- amorphous InGaZnO<sub>4</sub> generated with a cooling rate of 3 K/ps, Ga atom (bonded to 5 O; to 4 O without the defect; 2.37 Å from the defect) at interstitial H (charge -1; as a hydroxyl; nearest metals Ga at 2.4 Å, In at 2.7 Å, Ga at 2.7 Å, In at 2.9 Å and Ga at 3.2 Å): LAK on r2SCAN geometries (remark: such values missed their lab check; a learned potential made the glass; it may ionize in a larger cell; metals trap two of the electrons, and in HSE06 such forms are almost never as stable as charge +1) C_Q (e²qQ/h) of ⁷¹Ga 20.7 MHz